1. V_O complex with 2 N replacing 2 neighboring O, near the a-HfO₂/a-InGa₃Zn₂O₈ interface, 0.7 Å into the a-InGa₃Zn₂O₈ from interface 1: HSE06 (remark: one site in one model; a metastable level; the glass itself may hold the carrier; the defect moves or rebonds away from this site; includes a wider rearrangement of the stack; this method missed its lab check) transition level above valence band of amorphous InGa3Zn2O8 (+2/+1) 2.56 eV, transition level above valence band of amorphous InGa3Zn2O8 (+1/0) 1.99 eV
2. O vacancy near the amorphous Al₂O₃/amorphous InGa₃Zn₂O₈ interface, 1.9 Å deep in the a-Al₂O₃ layer measured from interface 1, bonded to 2 Al and 1 Ga: r²SCAN (remark: one site in one model; one charge is only metastable; the same calculation in HSE06 missed its lab check) transition level above valence band of amorphous InGa3Zn2O8 (+1/0) 2.13 eV